Calculated properties

At the r2SCAN level, BaCu₂P₂ (I4/mmm) (under biaxial strain of +2.4% in the (100) plane) shows an average volume per atom of 19.9 Å³/atom.